* H4Pb2CuO4BrCl (space group No. 99): PBE+U largest spin moment on one atom 0.707 μB
* chromium oxybromide, two-dimensional structure: DFT (r2SCAN) largest spin moment on one atom 2.453 μB
* CaMgMn3O8 (space group No. 8): DFT (PBEsol) largest spin moment on one atom 2.751 μB, energy of mixing from Ca2Mn3O8 and Mg2Mn3O8 in the C2/m structure 15.53 meV/atom
* MnAlO3 (space group P-1): AM05 largest spin moment on one atom 3.518 μB
* NiAs-type CrTe (space group P63/mmc), (11-20) surface, 8.1 Å film: hybrid DFT (HSE06) largest spin moment on one atom 4.002 μB
* FePt2Hg(110) (space group No. 123), 4.1 Å slab: DFT (r2SCAN) (remark: doubtful: differences from other cells or methods may come from unequal k-meshes, smearings or other settings) largest spin moment on one atom 3.531 μB
* chromium silicon telluride (space group No. 148), two-dimensional structure, 3 layers thick: hybrid DFT (HSE06) largest spin moment on one atom 3.485 μB
* aluminum nitride, point defect Fe_Al, doped at 1 in 18, biaxially strained by -0.5% in the (0001) plane: DFT (PBEsol) largest spin moment on one atom 3.706 μB